Computed values

| Crystal | Space group | System | Method | Remark | Result |
|---|---|---|---|---|---|
| monoclinic molybdenum ditelluride | - | - | rev-vdW-DF2 | - | density of states within about 0.4 eV of the Fermi level 0.367 states/eV per atom |
| monoclinic ZrGe2SiTe8 | C2/m, no. 12 | - | r2SCAN meta-GGA | - | density of states within about 0.4 eV of the Fermi level 0.524 states/eV per atom |
| orthorhombic WMo2ReSe8 | Pmm2, no. 25 | - | optB86b-vdW | - | density of states within about 0.4 eV of the Fermi level 0.226 states/eV per atom |
| HfMn3Fe3SiGe5 | P2 | -0.8% biaxial strain in the (100) plane | DFT (PBEsol) | - | density of states within about 0.4 eV of the Fermi level 0.693 states/eV per atom; spin polarisation near the Fermi level -25.90 %; largest spin moment on one atom 1.744 μB; energy relative to the unstrained cell 2.009 meV/atom; mean in-plane stress, positive in tension -3.204 GPa |
| hexagonal Fe3TlSe3 | P63/m, no. 176 | ferromagnetically ordered | optB86b-vdW | - | density of states within about 0.4 eV of the Fermi level 0.604 states/eV per atom; spin polarisation near the Fermi level 36.38 %; largest spin moment on one atom 2.011 μB |
| tetragonal ordered AuAl1.25In0.75 | P-42m, no. 111 | - | r²SCAN+SOC | - | density of states within about 0.4 eV of the Fermi level 0.303 states/eV per atom |
| Mo6PbS8 Chevrel phase | - | biaxial ε_∥ = +2.4%, (0001) plane | r2SCAN meta-GGA | doubtful | density of states within about 0.4 eV of the Fermi level 0.493 states/eV per atom |
| trigonal Ta2Mo4CN5 | P3m1, no. 156 | biaxial ε_∥ = +1%, (0001) plane | DFT (PBEsol) | - | density of states within about 0.4 eV of the Fermi level 0.401 states/eV per atom |
| monoclinic ordered NiGe0.25Si0.75 | P21, no. 4 | biaxial ε_∥ = -4.5%, (001) plane | DFT (PBE) | - | density of states within about 0.4 eV of the Fermi level 0.270 states/eV per atom; energy relative to the unstrained cell 20.51 meV/atom; mean in-plane stress, positive in tension -5.919 GPa |
| tetragonal Sr2RuSnO6 | P4/mcc, no. 124 | - | DFT (PBE) | - | density of states within about 0.4 eV of the Fermi level 0.322 states/eV per atom; spin polarisation near the Fermi level -57.55 %; largest spin moment on one atom 1.412 μB |
| monoclinic Si8C3Ge5 | Cm, no. 8 | biaxial ε_∥ = +2.4%, (001) plane | PBE+D3(BJ) | - | density of states within about 0.4 eV of the Fermi level 0.130 states/eV per atom |
| tetragonal Sr2HfRuO6 | P4/mcc, no. 124 | biaxial ε_∥ = +2.4%, (001) plane | DFT (PBE) | doubtful: the run may have ended in a false, metastable or unconverged electronic or spin state | density of states within about 0.4 eV of the Fermi level 0.374 states/eV per atom; spin polarisation near the Fermi level -19.36 %; largest spin moment on one atom 0.664 μB; energy relative to the unstrained cell 18.36 meV/atom; mean in-plane stress, positive in tension 6.616 GPa |
| trigonal W2MoNbTe8 | P3m1, no. 156 | at p = 4 GPa | rev-vdW-DF2 | doubtful | density of states within about 0.4 eV of the Fermi level 0.270 states/eV per atom |
| monoclinic Nb3CN2 | C2/m, no. 12 | +3.6% [001] uniaxial strain | DFT (PBEsol) | - | density of states within about 0.4 eV of the Fermi level 0.394 states/eV per atom |
| hexagonal Ti6AlSiC4 | P-6m2, no. 187 | -2.25% biaxial strain parallel to (0001), zero out-of-plane strain | DFT (PBEsol) | - | density of states within about 0.4 eV of the Fermi level 0.313 states/eV per atom; mean in-plane stress, positive in tension -11.48 GPa |
| trigonal Al3N2P | P3m1, no. 156 | - | DFT (PBEsol) | - | density of states within about 0.4 eV of the Fermi level 0.069 states/eV per atom |